Calculated properties

* Ga3MgN5Zr (R3m, rhombohedral): r²SCAN V/N 11.5 Å³/atom
* Bi2SbS3 (P-3m1), temperature: 300, bands: hse06: derived from Boltzmann transport at a constant relaxation time (r2SCAN's bands fitted to HSE06's, with spin-orbit coupling), and from Boltzmann transport with scattering in proportion to the density of states (r2SCAN's bands fitted to HSE06's, with spin-orbit coupling) zero-doping Seebeck coefficient α at 300 K on which the constant-τ and τ⁻¹ ∝ DOS models agree 0.0 μV K⁻¹
* GaSCl (P3m1): r2SCAN+rVV10 magnetic moment 0.00 μ_B/atom
* K2S3Th (C2/m, monoclinic): r2SCAN+rVV10 mass density 3.94 g/cm3, energy above the convex hull of competing phases -107 meV/atom, cohesive energy per atom 4.88 eV atom⁻¹
* lithium metaborate (LiBO2) (Pnma, orthorhombic): r2SCAN+rVV10 formation energy -2.56 eV atom⁻¹ [measured: LiBO2 (P21/c): formation enthalpy = -1032.2 kJ/mol, or -2.6745 eV/atom (298.15 K)]
* KSe2Ta(10-13) (P63/mmc, hexagonal): r2SCAN+rVV10 (remark: may be polar) surface energy σ 0.67 J/m²
* MgNbCoB6 (Pmma): GGA-PBEsol V/N 8.7 Å³/atom
* GaReSi (P4/nmm, tetragonal), temperature: 300: r²SCAN c-axis κ_lat at 300 K from first-principles Boltzmann transport (r²SCAN) 10.89 W/(m K)